Relaxed structures from a DFT study of Mg on Hf's site in a stack of monoclinic HfO2(010) between Mo(110) electrodes with 5.6 more O per nm²

They can include metastable forms and reference structures, such as a clean host or a free molecule. Learned potentials proposed many of the starting structures, and made any amorphous part.

A periodic cell (Hf55MgMo75O124), relaxed in r2SCAN:
255
Lattice="10.59 0 0 -1.6816 10.0883 0 -0.1836 -0.7258 30.254" pbc="T T T"
Mo 4.995 2.494 0.046
Mo 7.864 5.644 0.004
Mo 8.14 8.341 0.034
Mo 7.573 0.499 0.092
Mo 7.643 3.091 0.088
Mo -0.195 3.823 0.127
Mo -0.06 6.453 0.069
Mo 0.234 9.092 0.093
Mo 0.786 0.038 2.142
Mo 3.76 3.438 2.133
Mo 4.004 6.122 2.123
Mo 4.235 8.789 2.119
Mo 7.003 9.497 2.141
Mo 3.498 0.724 2.171
Mo 6.191 1.389 2.154
Mo 8.972 2.092 2.239
Mo 1.037 2.718 2.172
Mo 6.46 4.109 2.245
Mo 9.145 4.777 2.244
Mo 1.307 5.446 2.22
Mo 6.673 6.791 2.209
Mo -1.165 7.423 2.214
Mo 1.541 8.099 2.204
Mo 7.428 0.412 4.385
Mo 10.126 1.073 4.394
Mo 2.262 1.751 4.382
Mo 4.962 2.423 4.371
Mo 7.677 3.104 4.388
Mo -0.188 3.77 4.429
Mo 2.524 4.46 4.384
Mo 5.202 5.109 4.403
Mo 7.938 5.785 4.43
Mo 0.058 6.448 4.436
Mo 2.784 7.145 4.405
Mo 5.492 7.801 4.384
Mo 8.209 8.48 4.422
Mo 0.316 9.139 4.413
Mo 3.039 9.813 4.365
Mo 6.217 1.389 6.514
Mo 1.075 2.773 6.545
Mo 0.789 0.043 6.649
Mo 3.513 0.755 6.587
Mo 8.934 2.074 6.611
Mo 3.74 3.444 6.649
Mo 6.417 4.099 6.568
Mo 9.176 4.784 6.631
Mo 6.688 6.783 6.614
Mo 1.541 8.143 6.626
Mo 4.262 8.823 6.615
Mo 6.971 9.45 6.623
Mo 1.284 5.466 6.66
Mo 3.981 6.136 6.656
Mo -1.184 7.437 6.681
Mo 10.221 1.306 8.684
Mo 5.039 2.364 8.722
Mo 7.585 2.951 8.704
Mo 7.872 5.648 8.747
Mo 0.281 9.202 8.733
Mo 3.089 9.841 8.652
Mo 7.434 0.409 8.838
Mo 2.26 1.732 8.799
Mo 2.412 4.328 8.824
Mo 5.285 5.127 8.847
Mo -0.2 3.92 8.87
Mo 2.711 7.228 8.887
Mo 5.469 7.764 8.864
Mo 8.02 8.441 8.904
Mo 0.085 6.558 8.957
O 9.332 0.098 9.977
O 3.552 5.471 10.063
O 9.418 5.44 10.21
O -0.89 8.153 10.188
O -0.252 2.543 10.531
O 2.384 2.925 10.525
O 4.064 7.943 10.496
O 2.141 0.274 10.6
O 6.523 5.266 10.588
O 1.382 7.107 10.629
O 6.806 7.858 10.562
O 4.991 2.785 10.679
O 7.749 2.946 10.681
O 7.022 0.366 10.908
Hf 3.634 1.497 11.549
Hf 8.799 1.424 11.561
Hf 8.028 6.42 11.586
Hf 2.915 6.444 11.774
Hf 0.294 8.696 11.918
Hf 0.959 3.439 11.992
Hf 6.315 3.625 12.009
Hf 5.47 8.752 11.999
O 2.072 9.719 12.469
O 2.604 4.683 12.627
O 7.95 4.79 12.745
O 7.192 9.78 12.674
O -1.183 7.372 12.852
O -0.419 2.249 13.046
O 2.246 2.195 13.043
O 4.887 2.301 13.102
O 7.543 2.288 13.141
O 6.751 7.306 13.1
O 4.123 7.396 13.074
O 1.484 7.362 13.155
O 0.061 4.756 13.302
O 5.289 4.836 13.329
O 1.037 -0.318 13.387
O 6.292 -0.296 13.548
Hf 8.167 8.715 14.107
Hf 3.682 3.697 14.164
Hf 8.974 3.682 14.156
Hf 2.869 8.775 14.194
Hf 0.964 1.364 14.611
Hf 6.27 1.44 14.622
Hf 0.16 6.439 14.559
Hf 5.466 6.472 14.608
O 4.482 0.417 15.212
O 9.836 0.352 15.213
O 3.699 5.434 15.219
O 9.025 5.416 15.221
O 2.388 2.797 15.572
O 7.699 2.827 15.614
O -1.046 7.843 15.618
O 1.581 7.856 15.632
O 6.892 7.853 15.585
O -0.248 2.813 15.674
O 5.04 2.859 15.681
O 4.223 7.867 15.691
O 1.062 5.392 16.009
O 6.362 5.391 16.037
O 1.864 0.365 16.085
O 7.16 0.401 16.109
Hf 8.082 6.467 16.724
Hf 8.905 1.44 16.771
Hf 3.626 1.454 16.768
Hf 2.796 6.466 16.756
Hf 6.352 3.65 17.22
Hf 1.045 3.681 17.176
Hf 0.218 8.707 17.162
Hf 5.492 8.744 17.203
O 3.637 -0.32 17.786
O 8.959 -0.326 17.792
O 2.79 4.709 17.8
O 8.081 4.758 17.824
O -0.354 2.29 18.197
O 4.905 2.317 18.168
O -1.214 7.346 18.168
O 4.078 7.291 18.199
O 2.268 2.285 18.272
O 7.607 2.319 18.272
O 1.429 7.326 18.276
O 6.732 7.333 18.269
O 0.142 4.74 18.643
O 6.286 -0.382 18.669
O 1.017 -0.334 18.68
O 5.445 4.748 18.667
Hf 3.738 3.661 19.335
Hf 8.968 3.674 19.321
Hf 8.153 8.729 19.307
Hf 2.88 8.778 19.318
Mg 6.235 1.353 19.689
Hf 5.423 6.484 19.745
Hf 0.989 1.412 19.752
Hf 0.143 6.464 19.754
O 4.473 0.353 20.417
O 9.832 0.38 20.385
O 3.678 5.433 20.4
O 8.977 5.455 20.386
O -0.221 2.815 20.849
O 2.404 2.805 20.793
O 7.767 2.927 20.85
O 1.559 7.857 20.804
O 6.856 7.884 20.78
O 5.012 2.858 20.883
O -1.081 7.869 20.874
O 4.205 7.853 20.903
O 1.864 0.395 21.298
O 7.184 0.416 21.282
O 1.043 5.414 21.253
O 6.327 5.448 21.254
Hf 8.883 1.44 21.845
Hf 3.67 1.419 21.859
Hf 2.786 6.479 21.9
Hf 8.064 6.483 21.888
Hf 6.345 3.651 22.244
Hf 1.058 3.649 22.314
Hf 0.22 8.727 22.325
Hf 5.496 8.803 22.294
O 3.634 -0.302 23.049
O 8.942 -0.281 23.02
O 2.788 4.734 22.998
O 8.079 4.77 22.993
O -0.363 2.276 23.38
O 4.919 2.269 23.39
O 7.566 2.303 23.448
O -1.226 7.354 23.398
O 6.707 7.358 23.444
O 2.275 2.298 23.502
O 1.416 7.337 23.451
O 4.037 7.339 23.453
O 0.15 4.724 23.817
O 5.429 4.722 23.826
O 1.023 -0.323 23.889
O 6.261 -0.318 23.87
Hf 3.695 3.686 24.448
Hf 8.976 3.697 24.42
Hf 8.156 8.762 24.447
Hf 2.854 8.769 24.509
Hf 1 1.409 24.944
Hf 6.259 1.457 24.887
Hf 0.143 6.435 24.878
Hf 5.433 6.454 24.878
O 3.706 5.355 25.647
O 8.991 5.421 25.582
O 9.928 0.322 25.702
O 4.591 0.363 25.76
O 7.672 2.881 25.911
O 1.592 7.808 25.941
O 6.92 7.878 25.92
O -0.282 2.819 25.99
O 5.067 2.827 26.023
O 2.363 2.883 26.024
O -1.042 7.844 26.114
O 4.242 7.765 26.216
O 7.273 0.363 26.305
O 1.013 5.421 26.449
O 6.377 5.49 26.424
O 2.074 0.373 26.487
Hf 8.879 1.525 27.033
Hf 3.681 1.661 27.131
Hf 2.778 6.378 27.102
Hf 8.13 6.494 27.088
Hf 5.674 8.762 27.347
Hf 0.287 8.664 27.384
Hf 0.903 3.601 27.52
Hf 6.411 3.741 27.475
O 8.062 4.845 28.243
O 7.404 2.216 28.349
O 8.695 -0.083 28.419
O -0.437 2.24 28.493
O 2.173 2.349 28.546
O 4.737 3.064 28.522
O 2.143 4.943 28.541
O 6.797 7.393 28.505
O 1.929 7.807 28.499
O -0.904 7.204 28.713
O 4.213 6.069 28.846
O 1.126 -0.284 28.937
O 3.941 0.495 28.864
O 4.505 8.789 29.043
Mo 9.94 0.385 30.069
Mo 2.149 0.998 30.197
Mo 2.181 3.673 30.222
Mo 5.019 4.476 30.176
Mo 2.491 6.341 30.159
Mo 5.4 7.079 30.169
Mo 2.69 9.012 30.197

A periodic cell (Hf55MgMo75O124), relaxed in HSE06:
255
Lattice="10.59 0 0 -1.6816 10.0883 0 -0.1836 -0.7258 30.254" pbc="T T T"
Mo 7.87 5.652 0.031
Mo 7.604 0.504 0.113
Mo 4.991 2.5 0.081
Mo 7.648 3.089 0.11
Mo -0.048 6.482 0.103
Mo 8.127 8.32 0.063
Mo 0.232 9.12 0.138
Mo -0.157 3.822 0.159
Mo 3.771 3.439 2.144
Mo 4.016 6.119 2.133
Mo 4.235 8.795 2.128
Mo 7.014 9.499 2.144
Mo 0.796 0.043 2.152
Mo 3.507 0.727 2.19
Mo 6.195 1.39 2.164
Mo 1.034 2.719 2.19
Mo 9.154 4.775 2.246
Mo 1.317 5.454 2.24
Mo 6.675 6.788 2.23
Mo -1.153 7.415 2.221
Mo 1.549 8.098 2.221
Mo 8.979 2.089 2.254
Mo 6.476 4.102 2.259
Mo 7.43 0.408 4.4
Mo 10.126 1.076 4.4
Mo 2.272 1.747 4.401
Mo 4.972 2.426 4.378
Mo 7.681 3.11 4.388
Mo -0.179 3.762 4.429
Mo 2.528 4.459 4.388
Mo 5.206 5.103 4.405
Mo 7.95 5.78 4.428
Mo 0.067 6.446 4.441
Mo 2.801 7.155 4.41
Mo 5.503 7.798 4.372
Mo 8.224 8.485 4.426
Mo 0.32 9.132 4.413
Mo 3.044 9.811 4.364
Mo 6.21 1.384 6.513
Mo 1.086 2.777 6.547
Mo 3.516 0.765 6.58
Mo 8.946 2.078 6.607
Mo 6.428 4.096 6.574
Mo 9.188 4.789 6.633
Mo 1.299 5.459 6.626
Mo 3.985 6.123 6.636
Mo 6.695 6.779 6.574
Mo 1.559 8.166 6.637
Mo 4.262 8.836 6.636
Mo 6.975 9.447 6.614
Mo 0.798 0.045 6.657
Mo 3.753 3.44 6.652
Mo -1.174 7.436 6.662
Mo 10.211 1.312 8.667
Mo 5.049 2.301 8.703
Mo 7.6 2.936 8.698
Mo 7.877 5.665 8.724
Mo 0.286 9.208 8.697
Mo 3.197 9.785 8.732
Mo 7.496 0.452 8.805
Mo 2.281 1.739 8.78
Mo -0.152 3.915 8.846
Mo 2.416 4.339 8.82
Mo 5.301 5.174 8.837
Mo 2.671 7.201 8.843
Mo 5.519 7.702 8.818
Mo 0.087 6.574 8.931
Mo 8.002 8.429 8.886
O 9.34 0.082 9.946
O 3.573 5.525 10.054
O -0.881 8.155 10.129
O 9.406 5.459 10.156
O 3.966 8.198 10.23
O -0.244 2.538 10.501
O 2.399 2.934 10.515
O 2.149 0.276 10.564
O 5.003 2.78 10.643
O 6.534 5.263 10.557
O 1.373 7.122 10.605
O 6.771 7.859 10.552
O 7.757 2.974 10.669
O 7.051 0.394 10.877
Hf 8.798 1.44 11.523
Hf 3.632 1.5 11.512
Hf 8.009 6.417 11.569
Hf 2.855 6.412 11.762
Hf 0.283 8.707 11.884
Hf 0.95 3.433 11.966
Hf 6.309 3.624 11.984
Hf 5.481 8.797 11.959
O 2.043 9.726 12.463
O 2.565 4.687 12.627
O 8.852 -0.294 12.661
O 7.927 4.801 12.739
O -1.198 7.385 12.819
O 4.117 7.417 12.943
O 2.241 2.202 13.028
O -0.427 2.255 13.026
O 4.881 2.307 13.077
O 7.536 2.298 13.123
O 6.741 7.324 13.083
O 1.467 7.366 13.14
O 0.038 4.755 13.281
O 5.261 4.837 13.296
O 1.013 -0.313 13.359
O 6.273 -0.292 13.522
Hf 8.966 3.684 14.141
Hf 8.161 8.719 14.09
Hf 3.678 3.685 14.154
Hf 2.864 8.78 14.165
Hf 0.149 6.432 14.547
Hf 0.957 1.361 14.594
Hf 6.264 1.438 14.604
Hf 5.462 6.464 14.578
O 9.836 0.348 15.206
O 4.485 0.409 15.204
O 3.692 5.437 15.19
O 9.024 5.411 15.217
O 2.383 2.788 15.565
O 7.692 2.818 15.604
O -1.052 7.835 15.601
O 1.579 7.849 15.618
O 6.889 7.842 15.573
O 4.223 7.855 15.643
O -0.254 2.803 15.663
O 5.034 2.851 15.66
O 1.061 5.388 15.994
O 6.358 5.389 16.01
O 1.866 0.359 16.066
O 7.162 0.395 16.087
Hf 2.786 6.46 16.74
Hf 8.072 6.465 16.716
Hf 3.615 1.446 16.76
Hf 8.896 1.436 16.765
Hf 1.038 3.681 17.17
Hf 6.345 3.652 17.211
Hf 0.212 8.707 17.154
Hf 5.486 8.743 17.186
O 3.618 -0.32 17.789
O 8.939 -0.327 17.792
O 2.775 4.709 17.794
O 8.06 4.761 17.825
O -0.365 2.295 18.195
O 4.891 2.328 18.151
O 4.071 7.298 18.177
O -1.223 7.352 18.161
O 2.258 2.289 18.268
O 7.599 2.326 18.262
O 1.421 7.329 18.27
O 6.722 7.338 18.263
O 6.27 -0.383 18.65
O 0.126 4.739 18.635
O 0.999 -0.333 18.669
O 5.429 4.749 18.655
Hf 3.734 3.66 19.334
Hf 8.961 3.674 19.321
Hf 8.147 8.731 19.307
Hf 2.876 8.776 19.315
Mg 6.233 1.338 19.694
Hf 5.417 6.478 19.744
Hf 0.982 1.407 19.755
Hf 0.138 6.458 19.756
O 4.476 0.345 20.424
O 9.835 0.374 20.394
O 3.681 5.431 20.403
O 8.982 5.45 20.394
O 2.4 2.793 20.797
O 1.556 7.846 20.808
O 6.854 7.873 20.784
O -0.223 2.804 20.856
O 5.007 2.849 20.886
O 7.767 2.918 20.856
O 4.204 7.843 20.902
O -1.083 7.858 20.88
O 6.332 5.442 21.248
O 1.869 0.387 21.296
O 7.191 0.407 21.286
O 1.046 5.408 21.253
Hf 3.667 1.412 21.864
Hf 8.879 1.435 21.857
Hf 2.78 6.472 21.906
Hf 8.059 6.476 21.898
Hf 6.343 3.649 22.25
Hf 1.055 3.648 22.325
Hf 0.218 8.725 22.335
Hf 5.493 8.798 22.303
O 8.93 -0.286 23.036
O 2.777 4.73 23.009
O 8.067 4.767 23.009
O 3.623 -0.305 23.062
O -0.369 2.28 23.399
O 4.914 2.269 23.402
O -1.231 7.357 23.416
O 2.267 2.302 23.515
O 7.559 2.306 23.46
O 1.41 7.34 23.466
O 4.032 7.343 23.461
O 6.702 7.36 23.454
O 0.139 4.723 23.829
O 5.415 4.72 23.828
O 1.015 -0.325 23.901
O 6.25 -0.32 23.88
Hf 8.972 3.694 24.439
Hf 3.692 3.681 24.46
Hf 2.848 8.768 24.524
Hf 8.152 8.764 24.464
Hf 6.255 1.45 24.906
Hf 0.139 6.428 24.903
Hf 5.427 6.446 24.891
Hf 0.999 1.401 24.968
O 8.997 5.416 25.605
O 9.932 0.319 25.721
O 3.712 5.348 25.658
O 4.596 0.358 25.782
O 7.67 2.869 25.931
O 6.918 7.873 25.939
O -0.284 2.808 26.025
O 5.063 2.817 26.048
O 2.363 2.864 26.046
O 1.593 7.795 25.964
O -1.037 7.828 26.162
O 4.248 7.751 26.237
O 7.274 0.358 26.328
O 6.384 5.48 26.431
O 2.082 0.357 26.517
O 1.017 5.411 26.473
Hf 8.876 1.517 27.063
Hf 2.782 6.364 27.124
Hf 8.113 6.485 27.107
Hf 3.677 1.657 27.16
Hf 0.3 8.651 27.426
Hf 5.672 8.759 27.377
Hf 6.406 3.736 27.506
Hf 0.898 3.598 27.557
O 8.04 4.853 28.276
O 8.684 -0.086 28.444
O 7.419 2.232 28.378
O -0.43 2.201 28.539
O 6.799 7.397 28.528
O 1.976 7.792 28.515
O 2.176 2.353 28.576
O 4.743 3.052 28.557
O 2.164 4.933 28.56
O -0.881 7.215 28.791
O 3.926 0.501 28.921
O 4.225 6.051 28.898
O 1.149 -0.283 28.977
O 4.522 8.783 29.09
Mo 9.941 0.402 30.078
Mo 2.166 1.012 30.216
Mo 2.161 3.676 30.234
Mo 5.023 4.491 30.208
Mo 2.489 6.348 30.168
Mo 5.418 7.077 30.193
Mo 2.693 9.005 30.221
